First-principles data

crystal & space group & system & method & remark & mass-weighted displacement ΔQ between the charge states (+1/0) [amu^½ Å] & largest displacement of an atom between the charge states (+1/0) [Å] \\
\hline
wurtzite GaN & P6_3mc, no. 186 & F–Sc defect pair (F(i)–Sc(Ga)), total magnetization (μB): 0 for q = +1, 1 for q = 0 & HISS & the same atoms are lower as another defect; one charge is never the lowest (negative U) & 6.33 & 1.29 \\